First-principles data

* arsenic vacancy with added hydrogen near the interface of pseudomorphic In₀.₅Ga₀.₅As on InP(001), 0.8 Å into the In0.5Ga0.5As from interface 1: hybrid DFT (HSE06) (remark: one site in one model; one charge is only metastable; this method missed its lab check) E(+1/0) − E_V, with E_V of In₀.₅Ga₀.₅As -0.15 eV, E(0/-1) − E_V, with E_V of In₀.₅Ga₀.₅As 0.84 eV, E(-1/-2) − E_V, with E_V of In₀.₅Ga₀.₅As 1.03 eV
* low quartz (silicon(IV) oxide), As–Hf defect pair (As_Si–Hf_Si), charge 0, spin 1/2, about C1 symmetry, nucleus: Hf with 5 O at 1.91 to 2.84 Å, part of the defect, 3.24 Å from the atom with the most spin: hybrid DFT (HSE06) (remark: this charge is never the stable one) local spin population from Voronoi analysis 0.000 electrons
* amorphous Si₄₄O₆₆ cell representing SiOₓ at x = 1.5, reaction Si-O + NH3 → Si-NH2 + H-O of one molecule with one Si-O bond, at one 1.63 Å bond picked as typical, with the attacked Si bonded to 4 O, and the leaving O to 2 Si at an angle of 156° to the bond, at the transition state: r2SCAN+rVV10 (remark: the glass is a bond-switching model) q_Bader(attacked Si) 3.22 e, Bader charge of the leaving oxygen -1.52 e, Bader effective charge of the N atom originating from the molecule -1.55 e, Bader charge q(H) of the transferred atom 0.56 e
* a-Hf₀.₅Zr₀.₅O₂/a-SiO₂ stack, O atom (bonded to 2 Si at 1.70 to 1.73 Å and 1 Zr at 2.27 Å; 3.7 Å from the defect's centre; 0.1 Å into the amorphous Hf0.5Zr0.5O2 from the interface) at an O vacancy (charge +2; 3.1 Å into the amorphous SiO2 from the interface) in a stack: PBEsol ΔSCF on HSE06 geometries (remark: atoms' shifts narrowly missed their lab check; one small model of the interface; includes a wider rearrangement of the stack) O 1s core-level shift relative to the same atom in the defect-free structure 1.62 eV, initial-state O 1s binding energy shift relative to the same atom in the defect-free structure 1.23 eV, final-state term of ΔE_B(O 1s) relative to the same atom in the defect-free model 0.39 eV